1. 3C-SiC, silicon-site antimony (SbSi): r2SCAN with HSE06 band edges (remark: a further charge may be stable; this method missed its lab check) most positive thermodynamically stable charge state 1 e, lower end of the stable charge-state range 0.00 e